initially adsorbate-free Cu(111) slab with I added at an areal density of 1.5 nm⁻², recoil ejection of I from the surface, 0.66 nm² slab at 0 K, outermost I with 3 bonds to substrate Cu, launched at 3.231 eV along the outward normal, single run by r²SCAN molecular dynamics -> I restoring force (t = 24.49 fs) 1.50 eV/Å, I restoring force (t = 53.04 fs) 1.52 eV/Å, I restoring force (t = 87.46 fs) 1.18 eV/Å, I restoring force (t = 123.33 fs) 0.78 eV/Å, I restoring force (t = 177.14 fs) 0.36 eV/Å